Computed values

* MoSeTe, 2D slab: LDA electron affinity 4.16 eV
* VOCl, 2D slab, ε_biax = +2% in plane: r²SCAN+rVV10 electron affinity 5.61 eV
* SnPtHf2S8, 2D slab: HSE06 electron affinity 5.05 eV
* GeBiSbTe4, 2D slab: PBEsol (remark: doubtful) electron affinity 4.40 eV
* GeBi2Te4, 2D slab: PBE electron affinity 4.13 eV
* BiSb3S6, sheet: revPBE (remark: doubtful) electron affinity 3.65 eV
* Mo2TiS4Se2, 2D slab, at the lattice parameters of TiSn2S4Se2: WC (remark: doubtful) electron affinity 5.78 eV
* ordered Al0.625Ga0.375Te0.5Se0.5, 2D slab, ε_biax = +1.6% in plane: PBE (remark: doubtful) electron affinity 3.84 eV
* MgNiCl4, sheet: PBEsol electron affinity 5.58 eV
* PbCl2, 2D slab, ε_biax = +3% in plane: WC electron affinity 4.32 eV
* ordered AlSe0.5S0.5, 2D slab: LDA electron affinity 4.11 eV
* SnSSe, 2D slab, ε_yy = +1.5%, other strain components zero, y in-plane and ⊥ shortest lattice vector: vdW-DF2 (remark: doubtful) electron affinity 6.19 eV